Simulation summary

formula; space group; case; theory; remark; isotropic ⁷³Ge hyperfine coupling a [MHz]; axial ⁷³Ge hyperfine coupling b (A∥ = a + 2b) [MHz]
tetragonal GeO2; -; Ge-site vacancy, charge 0, spin 1, about Cs symmetry, nucleus: Ge with 6 O at 1.73 to 2.17 Å, 2.96 Å from the atom with the most spin; PBEsol on HSE06 geometries; "a lower, rearranged state exists; the state is in doubt; the ground state is unsure; the isotropic part lacks core polarization"; 4.31; -0.46
alpha-Ge; -; Ge vacancy, at the measured lattice, charge -2, spin 1, about C3v symmetry, nucleus: Ge with 4 Ge at 2.46 to 2.52 Å, 4.44 Å from the atom with the most spin, mean of 3 alike; PBEsol on HSE06 geometries; "the ground state is unsure; probably depends on the cell's size; sensitive to the k-mesh; the isotropic part lacks core polarization"; -2.88; -0.45
α-Al2O3; R-3c; Ge incorporated on the Al sublattice, charge 0, spin 1/2, about C3 symmetry, nucleus: Ge with 6 O at 1.97 to 2.12 Å, part of the defect and with the most spin; HSE06; "this charge is never the stable one; the isotropic part lacks core polarization"; -1635; -0.53
alpha-quartz SiO2; P3221; F incorporated on the O sublattice complexed with Ge incorporated on the Si sublattice, charge 0, spin 1/2, about C1 symmetry, nucleus: Ge with 3 O at 1.75 to 1.77 Å, part of the defect and with the most spin; DD-PBE0 on HSE06 geometries; the isotropic part lacks core polarization; -734; -23.5
zinc-blende Si0.5Ge0.5; -; Si-site vacancy, an ordered alloy, charge -3, spin 1/2, about C2v symmetry, nucleus: Ge with 3 Si at 2.43 to 2.47 Å, with the most spin, mean of 2 alike; HSE06; the isotropic part lacks core polarization; -207; -8.08
α-GaN; -; Ge incorporated on the Ga sublattice complexed with a Ga-site vacancy, charge -1, spin 1/2, about Cs symmetry, nucleus: Ge with 4 N at 1.79 to 1.91 Å, part of the defect, 5.12 Å from the atom with the most spin; HSE06; the isotropic part lacks core polarization; 0.13; -0.03
Si-I; -; Ge at a substitutional site complexed with N at a substitutional site, charge 0, spin 1/2, about C3v symmetry, nucleus: Ge with 3 Si at 2.37 Å, part of the defect and with the most spin; HSE06; "sensitive to the k-mesh; the isotropic part lacks core polarization"; -105; -25.0
β-Si3N4; -; Ge incorporated on the Si sublattice complexed with a N-site vacancy, charge 0, spin 1/2, on the N site with 3 Si at a mean 1.73 Å, about Cs symmetry, nucleus: Ge with 3 N at 1.90 to 1.95 Å, part of the defect, 2.71 Å from the atom with the most spin; DD-PBE0 on HSE06 geometries; the isotropic part lacks core polarization; 82.6; -5.56
4H-SiC; -; Ge incorporated on the Si sublattice complexed with the H interstitial, 4H polytype, charge 0, spin 1/2, on the quasi-cubic site of Si, about Cs symmetry, nucleus: Ge with 4 C at 1.95 to 1.96 Å, part of the defect, 2.5 Å from the atom with the most spin; PBEsol on HSE06 geometries; "this charge is never the stable one; the isotropic part lacks core polarization"; -5.38; -0.37